First-principles data

We ran r²SCAN on YAgTeSe (#10) and found that its atomic volume is 26.9 A^3/atom.
When SrCaAg₂As₂ (112̄0) (#164) (8.9 Å thick) is calculated with r2SCAN+rVV10, the calculated bandgap is 0.34 eV.